Within r2SCAN, Li2CoSi3 in R-3m is found to have a net magnetization of 0.00 Bohr magnetons per atom.

Li2HgCl4 in I-4 was studied in HSEsol, where its net magnetization equals 0.00 Bohr magnetons per atom.

K2LiDyCl6 in R3 was studied in r2SCAN+rVV10 (remark: 4f moments left out), where its net magnetization equals 0.00 Bohr magnetons per atom.

BiPO4 in I41/a was studied in PBE, where its net magnetization equals 0.00 Bohr magnetons per atom.

Within r2SCAN, Hg9Te8 in P3m1 is found to have a net magnetization of 0.00 Bohr magnetons per atom.

La2HSe2Cl in Ibam was studied in PBE, where its net magnetization equals 0.00 Bohr magnetons per atom.

Within HSE06, Na2CaSc2O5 in Cm is found to have a net magnetization of 0.00 Bohr magnetons per atom.

K4Cu3F8 in I4/mmm was studied in r2SCAN (remark: the magnetic order is undecided), where its net magnetization equals 0.07 Bohr magnetons per atom.

Within PBE, ThAsO in P4/nmm is found to have a net magnetization of 0.00 Bohr magnetons per atom.

LiHgMoO4 in P-1 was studied in r2SCAN, where its net magnetization equals 0.00 Bohr magnetons per atom.

MoF4 in Cmmm was studied in r2SCAN+U, where its net magnetization equals 0.00 Bohr magnetons per atom.

SiH2S3 in Cmc21 was studied in r2SCANh, where its net magnetization equals 0.00 Bohr magnetons per atom.